Simulation summary

formula  case  method  remark  result
bare alpha-quartz SiO2 (0001) with bridging-oxygen (siloxane) termination  reaction H2S → SH* + H* (dissociative adsorption), cell area 1.44 nm²  HSE06-D3(BJ)//r2SCAN+rVV10 with a CCSD(T) cluster correction  r2SCAN+rVV10 missed its lab check on barriers; may be largely strain; the products lie above the transition state; the saddle covers only part of the step; the saddle may be that of another motion  ΔE‡ relative to the adsorbed reactants 2.45 eV; energy of the transition state with respect to the infinitely separated reactants 2.24 eV
clean Si(001)-2×1  reaction C2H4(g) → C2H4* (addition to dangling bonds; one C atom bonds to each site) at the two atoms of one dimer (bare Si and bare Si), 2.36 nm² cell  RPBE//r2SCAN+rVV10  r2SCAN+rVV10 missed its lab check on barriers  activation energy with respect to the adsorbed reactant 0.04 eV; TS energy vs. separated reactants -0.16 eV; backward reaction barrier 1.42 eV
amorphous Al2O3 with 7.2 OH per nm²  reaction phenol → OPh* + H* (by O-H scission), 1.11 nm² cell  r2SCAN+rVV10  this method missed its lab check on barriers; a lower path may exist; includes a surface proton's move; one patch of a glass that a learned potential made; the slab has a lower form  energy barrier with respect to the adsorbed state 0.80 eV
TiN(100) (clean surface)  reaction benzaldehyde → C7H5O* + H* (by C-H scission, on the surface's metal atoms), surface cell area 1.16 nm²  rev-vdW-DF2//r2SCAN+rVV10  r2SCAN+rVV10 missed its lab check on barriers  energy barrier with respect to the adsorbed state 1.88 eV; apparent activation energy relative to the separated reactants 0.00 eV
a-HfO2 (6.7 OH/nm²)  reaction O-H* + Hf(MeCp)2Me2 → O-Hf(MeCp)2Me* + CH4 (Hf(MeCp)2Me2 = dimethylbis(methylcyclopentadienyl)hafnium) at a full inhibitor layer of bis(dimethylamino)dimethylsilane (bound by SiMe2(NMe2)2 + H* → SiC4H12N* + C2H7N; 1.7 per nm²), surface cell area 1.19 nm²  r2SCAN+rVV10  not checked against measurements; crowded by its periodic images; one patch of a glass that a learned potential made  energy barrier with respect to the adsorbed state 1.69 eV
amorphous Si3N4 surface with 4.3 NH2 nm⁻² and 4.3 NH nm⁻²  reaction CoCp(CO)2 → Co(C5H5)(CO)* + CO (CoCp(CO)2 = dicarbonyl(cyclopentadienyl)cobalt), surface cell area 1.16 nm²  rev-vdW-DF2//r2SCAN+rVV10  r2SCAN+rVV10 missed its lab check on barriers; a spin crossing wasn't calculated; its edge-sharing tetrahedra may be unusually reactive; its electronic state is in doubt; one patch of a glass that a learned potential made; the slab has a lower form  energy barrier with respect to the adsorbed state 1.55 eV; apparent activation energy relative to the separated reactants 0.91 eV
W(110) with 8.0 F per nm² on its terrace  etch step *WOF3 + *F → WOF4(g) (the W is an adatom, and takes F from the terrace), 1.13 nm² cell  RPBE//r2SCAN+rVV10  not checked against measurements  E_a 0.89 eV; reverse barrier from an intermediate 0.09 eV; overall energy barrier, desorption included (largest energy rise from any state to any later state) 1.34 eV
clean GaN(0001) with N adatoms  reaction 2 N (adatoms) → N2(g) (desorption of a group V dimer) at two adatoms in neighbouring hollows (bare N and bare N), not counting the cost of moving one adatom there from the 2×2 pattern, 1.05 nm² cell  r2SCAN+rVV10  not checked against measurements; a spin crossing wasn't calculated; its electronic state is in doubt  E_a 2.64 eV
clean (001) surface of silicon with 2×1 periodicity  reaction Ge2H6(g) → Ge2H5* + H* (dissociative adsorption) at neighbouring atoms of two dimers in one row (bare Ge and bare Ge), 2.36 nm² supercell  RPBE//r2SCAN+rVV10  r2SCAN+rVV10 missed its lab check on barriers  activation energy with respect to the adsorbed reactant 0.49 eV; TS energy vs. separated reactants 0.46 eV; backward reaction barrier 1.37 eV
amorphous Ta2O5 with 4.7 OH per nm²  reaction O-H* + MoOCl4 → O-MoOCl3* + HCl, 1.27 nm² cell  r2SCAN+rVV10  this method missed its lab check on barriers; a lower path may exist; a proton moves first, over the path's highest saddle; includes a surface proton's move; one patch of a glass that a learned potential made; other bonds change too; the slab has a lower form  energy barrier with respect to the adsorbed state 0.24 eV
Ru(0001) with 1.0 F per nm² on its terrace  etch step *RuOF2 + *F → RuOF3(g) (the Ru is an adatom, and takes F from the terrace), 1.01 nm² cell  r2SCAN+rVV10  not checked against measurements; a structure isn't fully relaxed  E_a 0.61 eV; reverse barrier from an intermediate 0.21 eV
fivefold-coordinated site on ScF3(100)  ligand transfer F* + BCl3 → Cl* + BFCl2, which hands Cl to a top Sc atom (originally bonded to 5 F), 1.62 nm² supercell  rev-vdW-DF2//r2SCAN+rVV10  r2SCAN+rVV10 missed its lab check on barriers; a higher saddle may lie on the way; a lower path may exist  reaction barrier with respect to the adsorbed reactant 0.26 eV; overall energy barrier, desorption included (largest energy rise from any state to any later state) 0.98 eV
a-TiO2 (4.1 OH/nm²)  reaction O-H* + Ru(cymene)(chd) → O-Ru(cymene)(chd·H)* (Ru(cymene)(chd) = (1,3-cyclohexadiene)(p-cymene)ruthenium), surface cell area 1.46 nm²  optB88-vdW//r2SCAN+rVV10  r2SCAN+rVV10 missed its lab check on barriers; a lower path may exist; one patch of a glass that a learned potential made  energy barrier with respect to the adsorbed state 0.45 eV; apparent activation energy relative to the separated reactants -1.10 eV
bare Mo(110)  reaction C6H6N* + H2 → aniline + H* at a full inhibitor layer of aniline (bound by aniline → C6H6N* + ½ H2; 2.6 per nm²), 1.54 nm² cell  r2SCAN+rVV10  this method missed its lab check on layers' densities and losses; a higher saddle may lie on the way  energy barrier with respect to the adsorbed state 1.18 eV; apparent activation energy relative to the separated reactants 1.12 eV
ZrO2(-111) (monoclinic, fluorinated surface, 18.0 F/nm²)  ligand transfer F* + BCl3 → Cl* + BFCl2, which hands Cl to a top Zr atom (originally bonded to 5 F and 3 O; already with 2 Cl in place of as many F), 1.33 nm² supercell  r2SCAN+rVV10  this method missed its lab check on barriers; a surface atom is also pulled from its site; the starting surface has a lower form; the surface is metastable, as it has a lower form  reaction barrier with respect to the adsorbed reactant 0.90 eV; E_TS relative to the separated reactants 0.40 eV; activation energy of the reverse reaction, measured from the adsorbed products 0.69 eV; overall energy barrier, desorption included (largest energy rise from any state to any later state) 0.90 eV
GaAs(110) passivated with OH on Ga and H on As, one on each top-layer atom  reaction O-H* + MoO2Cl2 → O-MoO2Cl* + HCl (first ligand exchange), 1.35 nm² supercell  HSE06-D3(BJ)//r2SCAN+rVV10  r2SCAN+rVV10 missed its lab check on barriers  activation energy with respect to the adsorbed reactant 0.69 eV; TS energy vs. separated reactants -0.69 eV; reverse reaction barrier relative to the adsorbed product state 0.09 eV; overall activation energy, largest rise from any state to a later one, with desorption included 0.82 eV